First-principles data

## monoclinic Co2FeVTa2 [C2/m]
GGA-PBEsol results
lowest Γ-point phonon frequency excluding acoustic modes (imaginary reported as negative): 112.9 cm⁻¹

## cubic InCu4Co [F-43m]
r²SCAN results
remark: not the ground state; doubtful
lowest Γ-point phonon frequency excluding acoustic modes (imaginary reported as negative): 42.78 cm⁻¹

## rhombohedral TaBiBa2O6 [R-3], biaxially strained by -1% in the (10-10) plane
r²SCAN results
lowest Γ-point phonon frequency excluding acoustic modes (imaginary reported as negative): 56.67 cm⁻¹
orientationally averaged electronic relative permittivity εr,∞: 5.152
zero-frequency electronic refractive index (directional average): 2.270

## NbS2 [R-3m], -1% biaxial strain in the (0001) plane
GFN1-xTB (tight binding) results
lowest Γ-point phonon frequency excluding acoustic modes (imaginary reported as negative): 167.9 cm⁻¹